Simulation summary

With ωB97M-V//ωB97X-D3(BJ), we obtain for gaseous InCl2(iPr-amd) (name: dichloro(N,N'-diisopropylacetamidinato)indium) (remark: not checked against measurements) an IP_vert of 8.25 eV, an adiabatic IP of 7.88 eV, an adiabatic electron affinity of 1.05 eV and an anion vertical electron detachment energy (VEDE) of 2.40 eV. With CCSD(T)//ωB97X-D3(BJ), we obtain for gaseous FeCl2(CO)2 (name: dicarbonyldichloroiron) (remark: not checked against measurements) an IP_vert of 9.08 eV. Calculations on gaseous SnF(hmds) (name: (bis(trimethylsilyl)amido)fluorotin) with ωB97M-V//ωB97X-D3(BJ) (remark: not checked against measurements) yield an IP_vert of 8.85 eV, an adiabatic IP of 8.07 eV, a vertical electron affinity of 0.68 eV, an adiabatic electron affinity of 1.06 eV and an anion vertical electron detachment energy (VEDE) of 1.43 eV. With CCSD(T)//ωB97X-D3(BJ), we obtain for gaseous AlMe2(dmp) (name: (3-dimethylaminopropyl)dimethylaluminium) (remark: not checked against measurements) an IP_vert of 8.58 eV and an adiabatic IP of 7.52 eV. With r²SCAN-D4//ωB97X-D3(BJ), we obtain for gaseous TeMe(OSiMe3) (name: methyl(trimethylsiloxo)tellurium) (remark: not checked against measurements) an IP_vert of 7.65 eV, an adiabatic IP of 7.31 eV, an adiabatic electron affinity of 1.00 eV and an anion vertical electron detachment energy (VEDE) of 2.17 eV. Calculations on gaseous Mg(OH)(dmap) (name: (1-dimethylamino-2-propoxo)(hydroxo)magnesium) with r²SCAN-D4//ωB97X-D3(BJ) (remark: not checked against measurements) yield an IP_vert of 8.23 eV and an adiabatic ionization energy (rearranged cation) of 7.70 eV. With B2GP-PLYP-D3(BJ)//ωB97X-D3(BJ), we obtain for gaseous As(OH)(OiPr)2 (name: hydroxydiisopropoxyarsine) (remark: not checked against measurements) an IP_vert of 9.74 eV, an adiabatic IP of 8.83 eV, an adiabatic electron affinity EA_ad (anion fragments into a weakly bound complex) of 0.40 eV and a VDE of the anion (dissociated into weakly bound fragments) of 1.67 eV. With ωB97M-V//ωB97X-D3(BJ), we obtain for gaseous Te(NEt2)(OH) (name: (diethylamido)(hydroxo)tellurium) (remark: not checked against measurements) an IP_vert of 8.04 eV, an adiabatic electron affinity of 0.61 eV and an anion vertical electron detachment energy (VEDE) of 2.18 eV. With B2GP-PLYP-D3(BJ)//ωB97X-D3(BJ), we obtain for gaseous CrO2(OH)(OtBu) (name: (tert-butoxo)(hydroxo)dioxochromium) (remark: not checked against measurements; the double hybrid and the other functionals disagree; spin-contaminated) an IP_vert of 13.75 eV, an adiabatic electron affinity of 1.22 eV and an anion vertical electron detachment energy (VEDE) of 1.73 eV. With PBE0-D3(BJ)//ωB97X-D3(BJ), we obtain for gaseous Si(OMe)3(dmp) (name: (3-dimethylaminopropyl)trimethoxysilane) (remark: not checked against measurements) an IP_vert of 7.82 eV and an adiabatic IP of 7.00 eV. Calculations on gaseous Fe(CO)2(NO)2 (name: dicarbonyldinitrosyliron) with ωB97M-V//ωB97X-D3(BJ) (remark: not checked against measurements; spin-contaminated) yield an IP_vert of 8.04 eV. Calculations on gaseous Y(NCO)3 (name: tris(isocyanato)yttrium) with B2GP-PLYP-D3(BJ)//ωB97X-D3(BJ) (remark: not checked against measurements) yield an IP_vert of 10.45 eV, an adiabatic IP of 10.15 eV, a vertical electron affinity of 1.49 eV, an adiabatic electron affinity of 1.68 eV and an anion vertical electron detachment energy (VEDE) of 1.95 eV.